DFT results

r2SCAN run on Li₇TaO₆ in R3, Zn_Li center (site 2 of 3), 1 out of 14 finished: M_tot per cell = 1 μ_B, highest spin moment of any atom = 0.109 μ_B
SevenNet-0 (machine-learned potential) run on Mg₂CdZn₂Se₅(112̄0) in R3m, 4.1 Å thick film finished: surface energy σ = 0.27 J m⁻²
SevenNet-l3i5 (machine-learned potential) run on Sc₂TiSnN in P4/mmm, As_N center, 1 out of 6 finished: substitutional energy = 3.46 eV
r2SCAN run on Al₂₅Te₂P₂₇ in R3m, dopants on mutually distant sites finished: minimum distance between the two tellurium atoms = 6.758 angstrom